Simulation summary

We ran r²SCAN on a B–P defect pair (B_Si–P_Si) in orthorhombic disilicon dinitride oxide (space group No. 36) (charge 0) (remark: such values missed their lab check) and found that its initial-state O 1s binding-energy shift from the perfect crystal (one atom 0.6 Å from the defect's centre) is -1.27 eV, its initial-state N 1s binding-energy shift from the perfect crystal (mean over 2 atoms 2.4 Å from the defect's centre) is -0.17 eV, its initial-state N 1s binding-energy shift from the perfect crystal (one atom 2.6 Å from the defect's centre) is -0.06 eV, its initial-state N 1s binding-energy shift from the perfect crystal (one atom 2.8 Å from the defect's centre, the lower in value of 2 sorts there) is 0.56 eV, its initial-state N 1s binding-energy shift from the perfect crystal (one atom 2.8 Å from the defect's centre, the higher in value of 2 sorts there) is 0.64 eV and its initial-state Si 2p binding-energy shift from the perfect crystal (mean over 2 atoms 3.1 Å from the defect's centre) is -0.08 eV. When PCl3/α-cristobalite SiO2(101), single-silanol density 4.9 nm⁻² (coverage 0.61 per nm², intact) is calculated with HSE06-D3//r²SCAN+rVV10 (remark: the same calculation in r2SCAN+rVV10 missed its lab check), the adsorption energy (negative if bound) is -0.55 eV. We ran r²SCAN+rVV10 on a free-standing (001) slab of tetragonal (P42/nmc) HfO2 with 8 cation layers (indexed on a 3.6 × 3.6 × 5.2 Å cell, with 2 H2O taken up on each face per 25 Å² cell) (remark: not checked against measurements; it may have no barrier to the lower form; only metastable) and found that its mean bond length in cation layer 1 (counted from the surface, mean of both faces) is 2.177 Å, its mean bond length in cation layer 2 (counted from the surface, mean of both faces) is 2.144 Å, its mean bond length in cation layer 3 (counted from the surface, mean of both faces) is 2.159 Å and its mean bond length in cation layer 4 (counted from the surface, mean of both faces) is 2.154 Å. We ran HSE06 + transition-state theory with r²SCAN prefactors on an O vacancy in amorphous In-Ga oxide (In:Ga = 3:1) (mean over samples) (remark: a learned potential made the glass; not checked against measurements) and found that its log10 of the defect's diffusivity in cm²/s (at 100 °C, Fermi level at the conduction band minimum, with trapping at charge 0) is -20.5, its log10 of the defect's diffusivity in cm²/s (at 200 °C, Fermi level at the conduction band minimum, with trapping at charge 0) is -16.5, its log10 of the defect's diffusivity in cm²/s (at 300 °C, Fermi level at the conduction band minimum, with trapping at charge 0) is -13.8 and its log10 of the defect's diffusivity in cm²/s (at 400 °C, Fermi level at the conduction band minimum, with trapping at charge 0) is -12.0. When an O atom (bonded to 2 Ga and 1 Zn; 2.67 Å from the defect) at an O vacancy holding one H (charge +1; as H on metal; the missing O was bonded to 2 Ga and 1 Zn; nearest metals Ga at 1.8 Å, Ga at 1.9 Å, Zn at 2.6 Å, Zn at 3.0 Å and Zn at 3.2 Å) in reduced-density amorphous InGaZnO4 (ρ = 5.24 g cm⁻³) is calculated with r²SCAN (remark: such values missed their lab check; a learned potential made the glass; the sign means little, as η is near 1), the quadrupole coupling C_Q of ¹⁷O is 5.08 MHz and the field-gradient asymmetry η is 0.91. We ran HSE06-D3(BJ)//r²SCAN+rVV10 on the reaction Ga* + F* + SiCl4(g) → GaCl* + SiFCl3(g) at a top Ga atom (originally bonded to 3 N and 3 F) on GaN(0001), with three F for every four top Ga atoms (1.40 nm² cell) (remark: not checked against measurements; the polar slab has an unscreened field) and found that its reaction energy of the ligand's uptake is -1.08 eV. When N migration by the interstitial mechanism in Zr (space group P63/mmc) is calculated with RPBE on rescaled r²SCAN geometries (remark: the same calculation in r2SCAN missed its lab check on diffusivities), the migration barrier for diffusion in three dimensions (without zero-point energy) is 2.23 eV and the migration barrier for diffusion in three dimensions (with zero-point energy from r2SCAN) is 2.21 eV. We ran rev-vdW-DF2//r²SCAN+rVV10 on the reaction [C5H7O2]* + Ru(dmbd)(CO)3 → [C5H7O2]Ru(dmbd)(CO)2* + CO (Ru(dmbd)(CO)3 = tricarbonyl(2,3-dimethylbutadiene)ruthenium) at a full inhibitor layer of acetylacetone (enol) (bound by Hacac + NH2* → C5H7O2* + NH3; 3.4 per nm²) on amorphous Si3N4 with 4.3 NH2 and 4.3 NH per nm² (1.16 nm² cell) (remark: not checked against measurements; its edge-sharing tetrahedra may be unusually reactive; one patch of a glass that a learned potential made; the slab has a lower form) and found that its reaction energy (from the separated reactants to the adsorbed products) is 0.57 eV and its reaction energy (from the separated reactants to the separated products) is 0.77 eV. We ran ωB97M-V without VV10//ωB97X-D3(BJ) on gaseous Se(NH2)(OiPr) (name: amido(isopropoxo)selenium) and found that its dipole moment is 1.90 D. We ran B2GP-PLYP-D3(BJ)//ωB97X-D3(BJ) on the gas-phase dissociative ionization e⁻ + ScH(OMe)2 → Sc(OMe)2 + H⁺ + 2 e⁻ (remark: not checked against measurements) and found that its thermochemical threshold energy at 0 K is 16.57 eV. When a shorted PbTiO3 FeCAP (P4mm phase, (001) orientation) with RuO2-terminated SrRuO3(001) on both sides (17 cation planes thick, ending in PbO, cubic perovskite SrRuO3 strained to fit the film, abrupt single-domain model, with Sr in place of all the outermost cations at its top interface, polarized away from the top interface, planes counted from the interface that the polarization points away from) is calculated with r²SCAN+rVV10 (remark: not checked against measurements), the out-of-plane polar cation-anion offset in cation plane 7 is 0.23 Å, the out-of-plane polar cation-anion offset in cation plane 8 is 0.20 Å, the out-of-plane polar cation-anion offset in cation plane 9 is 0.23 Å, the out-of-plane polar cation-anion offset in cation plane 10 is 0.19 Å, the out-of-plane polar cation-anion offset in cation plane 11 is 0.23 Å and the out-of-plane polar cation-anion offset in cation plane 12 is 0.20 Å. When gaseous PH2(NHMe) (name: (methylamino)phosphine) is calculated with ωB97M-V//ωB97X-D3(BJ), the change in the cation's energy on relaxing from the neutral's geometry is -1.12 eV. We ran r²SCAN + Boltzmann transport on rhombohedral Mg2Ni3P (space group No. 166) (remark: this method missed its lab check) and found that its phonon-limited resistivity at 673 K (along a) is 61.1 μΩ cm, its phonon-limited resistivity at 673 K (along c) is 22.5 μΩ cm and its phonon-limited resistivity at 673 K (averaged over directions) is 38.9 μΩ cm. When Fe on Hf's site in HfZrO4 (space group Pc) (polar orthorhombic phase, Hf and Zr in alternate (001) planes, charge -1, spin 5/2, about C1 symmetry, nucleus: Zr with 7 O at 2.02 to 2.29 Å, 3.59 Å from the atom with the most spin) is calculated with DD-PBE0 on HSE06 geometries, the net spin on the atom (in its Voronoi cell) is 0.008 electrons. When Ta_5 supported on non-terminated Si(100) with a p(2×2) buckled-dimer structure (lowest heaped or upright form) is calculated with r²SCAN+rVV10 (remark: an atom lies within the surface), the shortest Ta-Ta distance within the cluster is 2.56 Å, the shortest distance to a surface Si atom is 2.51 Å, the net Bader charge on the cluster is 2.94 e, the net Hirshfeld spin moment on the cluster is 0.4 μB and the adhesion energy against the free cluster frozen in this shape (positive if bound) is 15.55 eV. We ran r²SCAN+rVV10 on wurtzite AlN with Mg on an Al site and O on an N site, paired, at the 180° domain wall on (10-10) (the zigzag inversion boundary IDB*, charge 0, defect at (0.333, 0.667, 0) and (0.333, 0.667, -0.5) of the non-polar parent's cell, one defect per 93 Å² of wall) and found that its shortest bond of Mg (at its best place at the wall) is 1.99 Å, its Bader charge of Mg (at its best place at the wall) is 1.70 e, its shortest bond of O (at its best place at the wall) is 1.90 Å, its Bader charge of O (at its best place at the wall) is -1.79 e, its shortest bond of Mg (in its preferred domain) is 1.99 Å and its Bader charge of Mg (in its preferred domain) is 1.70 e. When an unsupported 2.95-nm-thick nanosheet with (110) faces, made of cubic ruthenium aluminide (space group No. 221) (14 atomic layers, with 7.9 H atoms/nm² adsorbed in an ordered layer on the top face) is calculated with RPBE on rescaled r²SCAN geometries (remark: this method missed its lab check on elements' work functions), the work function (mean of the top and bottom faces) is 4.69 eV. We ran HSE06 + Boltzmann transport with a constant mean free path on YCu2Sn2 (space group P4/nmm) (r2SCAN structure) (remark: not checked against measurements) and found that its transverse orbital magnetoresistance Δρ/ρ (averaged over three axes, with field times mean free path at 100 T nm) is 4.3 %, its transverse orbital magnetoresistance Δρ/ρ (averaged over three axes, with field times mean free path at 1000 T nm) is 69 %, its longitudinal orbital magnetoresistance Δρ/ρ (averaged over three axes, with field times mean free path at 100 T nm) is 2.7 % and its longitudinal orbital magnetoresistance Δρ/ρ (averaged over three axes, with field times mean free path at 1000 T nm) is 34 %. When the reaction NH* → H* + N* on Rh(111) precovered with 6.0 NH per nm² (1.01 nm² cell) is calculated with RPBE//rev-vdW-DF2 (remark: not checked against measurements; the layer rearranges into a higher form than its reference, and a lower one may exist), the reaction energy (each species adsorbed separately) is 0.11 eV. We ran LAK on r²SCAN geometries on an In atom (bonded to 6 O; to 5 O without the defect; 3.45 Å from the defect) at interstitial H (charge -1; as a hydroxyl; nearest metals Zn at 2.3 Å, Zn at 2.4 Å, In at 2.7 Å, In at 2.7 Å and In at 3.1 Å) in amorphous In-Ga-Zn oxide (In:Ga:Zn = 5:1:6) (remark: such values missed their lab check, which had only other elements; a learned potential made the glass; metals trap two of the electrons, and in HSE06 such forms are almost never as stable as charge +1; includes a lasting rearrangement of the glass) and found that its quadrupole coupling C_Q of ¹¹⁵In is -329 MHz. When Mo(acac)2* → Mo(CH3C(O)CC(CH3)O)(acac)* + H* on Mo(110) (acac: acetylacetonate) is calculated with RPBE//rev-vdW-DF2 (remark: this method puts whole depositions too far uphill), the reaction energy (each species adsorbed separately) is -0.77 eV. We ran rev-vdW-DF2 on HF adsorbed on Ru(0001) precovered with 9.8 O per nm² (1.02 nm² cell) (remark: this method missed its lab check on clean surfaces) and found that its adsorption energy (negative if bound) is -0.46 eV. We ran r²SCAN-D4/SMD//B3LYP-D4 on the cleavage of the Zr–O bond by H2O2 (O–O bond retained) in water for the ZrF3-OZr(OH)3 cluster model of ZrO2 (3 further explicit waters, etchant at 1 mol/L, a path on which the metal first binds the new group) (remark: this method missed its lab check; includes the metal's uptake of water; the metal may hold too few waters; forms with a further bridge, which can be much lower, were left out) and found that its Gibbs energy of the reactant complex relative to the separated reactants (25 °C) is -64.8 kJ/mol, its Gibbs energy of the first transition state relative to the separated reactants (Zr-O forms, 25 °C) is -34.5 kJ/mol, its Gibbs energy of the first intermediate relative to the separated reactants (with the bond whole and a new group other than water on the metal, 25 °C) is -64.5 kJ/mol, its Gibbs energy of the second transition state relative to the separated reactants (H transfer, 25 °C) is -66.9 kJ/mol, its Gibbs energy of the second intermediate relative to the separated reactants (with the bond whole and a new group other than water on the metal, 25 °C) is -104.5 kJ/mol and its Gibbs energy of the third intermediate relative to the separated reactants (with the bond whole and a new group other than water on the metal, 25 °C) is -109.1 kJ/mol. We ran r²SCAN on the recoil ejection of Ti from the surface of bare TiN(100) (kick along the outward normal to the Ti atom, which has 5 Ti-N bonds to the surface and lies 0.16 Å below the highest atom, 0.71 nm² cell at 0 K) and found that its mean length of its Ti-N bonds to the surface (before the kick) is 2.11 Å, its Bader charge of the kicked Ti (before the kick) is 1.77 e and its mean Bader charge of the N bonded to it (before the kick) is -1.75 e. When the fourth intermediate in the aqueous cleavage of the Si-N bond of Si(SiH3)(NH2)2-NHSiH3 (a cluster model of silicon-rich nitride) by HF (3 further explicit waters, etchant at 1 mol/L, associative path; at this point: adduct) is calculated with B3LYP-D4/C-PCM, the Si-N distance (bond to the leaving group) is 2.008 Å. When the third transition state in the aqueous cleavage of the Ge-Ge bond of Ge(GeH3)(OH)2-GeH3 (a cluster model of germanium) by F⁻ with NH4⁺ (3 further explicit waters, etchant at 1 mol/L, its parts already together, associative path; at this point: H transfer) is calculated with B3LYP-D4/C-PCM, the Ge-Ge distance (bond to the leaving group) is 4.076 Å and the magnitude of the imaginary frequency is 1428 cm-1. When cubic zinc-blende GaN with 33.3% of the cations substituted by In (stress-free, one quasi-random Ga32In16N48 cell) is calculated with HSE06 on r²SCAN+rVV10 geometries (remark: this method missed its lab check), the calculated band gap (counting any defect levels) is 1.93 eV. We ran r²SCAN+rVV10 on (Ca, Ti) co-doped layered hexagonal AlN with 8.33% Ca and 8.33% Ti on the cation sites, layers held flat (stress-free, one quasi-random Al40Ca4Ti4N48 cell) and found that its effective coordination number of Al is 4.5, its mean bond length of Al is 1.959 Å, its effective coordination number of Ca is 5.0, its mean bond length of Ca is 2.208 Å, its effective coordination number of Ti is 4.8 and its mean bond length of Ti is 1.991 Å. We ran rev-vdW-DF2 on solid C10H36N10Si2 (SMILES CN(C)N[SiH](NN(C)C)N(N(C)C)[SiH](NN(C)C)NN(C)C) (molecular crystal, space group P-1, 4 formula units per primitive cell) (remark: this method missed its lab check on differences between like compounds; this functional's sublimation energies depend on the pseudopotentials) and found that its static sublimation energy (no vibrations) is 131.1 kJ/mol, its sublimation enthalpy at 298 K (estimated as the static energy minus 2RT) is 126.1 kJ/mol, its energy to separate the crystal into unrelaxed molecules is 138.6 kJ/mol and its energy change of a free molecule on relaxing from its shape in the crystal is -7.5 kJ/mol. When the gas-phase reaction SnMe(OH)3 → SnMe(OH)2 + OH is calculated with a collision-limit estimate on ωB97M-V//PBE0-D3(BJ) (remark: not checked against measurements), the log10 of an upper bound on the high-pressure rate constant in s⁻¹ (200 °C) is -24.0, the log10 of an upper bound on the high-pressure rate constant in s⁻¹ (300 °C) is -16.6 and the log10 of an upper bound on the high-pressure rate constant in s⁻¹ (400 °C) is -11.4. When gaseous MoO2Me⁻ (anion of: methyldioxomolybdenum) is calculated with ωB97M-V//ωB97X-D3(BJ) (remark: a ground state's spin is unsure), the ground-state spin multiplicity is 3. We ran r²SCAN+rVV10//rev-vdW-DF2 on the reaction SiF* + H* → HF* + Si* on Si/Ti-terminated C54-TiSi2(131) (axes a < b < c) (remark: the same calculation in rev-vdW-DF2 missed its lab check; only an estimate, as no saddle converged) and found that its activation barrier from the separately adsorbed reactants is 0.74 eV.